{"compound": "Cs₂Y₂S₃Te", "space_group": "P3m1", "method": "PBEsol", "K0 [GPa]": 41}
{"compound": "Nb₃C₂(0001) slab", "space_group": "R3̄c", "system": "thickness t = 10.0 Å", "method": "PBEsol", "specific surface energy [J/m²]": 3.52}
{"compound": "Rh₄Pt₅Zn(101) slab", "space_group": "P4/mmm", "system": "thickness t = 8.1 Å", "method": "HSE06", "computed band-gap energy [eV]": 0.00}
{"compound": "Pt₅PdTe₁₂", "space_group": "C2/m", "system": "V_Pt⁰ defect (site 2 of 3), 36-site supercell", "method": "r2SCAN", "DOS within ~0.4 eV of EF [states/eV per atom]": 0.371}
{"compound": "Zr₂Ir₃PtSi₄", "space_group": "P4̄m2", "system": "Ir_Zr⁰ defect, 40-site supercell", "method": "HSE06", "DOS within ~0.4 eV of EF [states/eV per atom]": 0.297}
{"compound": "Pt₅Pd₂Zn", "space_group": "I4/mmm", "method": "r2SCAN+SOC", "DOS within ~0.4 eV of EF [states/eV per atom]": 0.921}
{"compound": "Y₃Al₂N₅", "space_group": "Immm", "method": "r2SCAN", "E_f [eV per atom]": -1.40}
{"compound": "CdSnAsSb(010) slab", "space_group": "Cc", "system": "thickness t = 4.5 Å", "method": "r2SCAN+D3(BJ)-ATM", "computed band-gap energy [eV]": 1.05}
{"compound": "HfTi₂VO₈(010) slab", "space_group": "Immm", "system": "thickness t = 9.8 Å", "method": "PBEsol", "computed band-gap energy [eV]": 0.00}
{"compound": "Hf₃Rh₂PdGaAl₂", "space_group": "Amm2", "method": "r2SCAN", "length of lattice vector a [Å]": 3.332, "b-axis lattice constant [Å]": 12.49, "length of lattice vector c [Å]": 7.291, "D_calc [g cm⁻³]": 10.63, "⟨dNN⟩ [Å]": 2.648, "minimum nearest-neighbour distance [Å]": 2.541}
{"compound": "orthorhombic zinc silicon nitride", "space_group": "Pna2₁", "system": "Si-site vanadium, substituted fraction x = 1/8", "method": "optB88-vdW", "remark": "doubtful", "computed largest spacing between adjacent energy levels near the Fermi level [eV]": 2.231}
{"compound": "thallium(I) carbonate(001) slab", "space_group": "C2/m", "system": "thickness t = 12.8 Å", "method": "TM", "remark": "doubtful: it includes the strain energy of another functional's geometry", "specific surface energy [J/m²]": 0.16}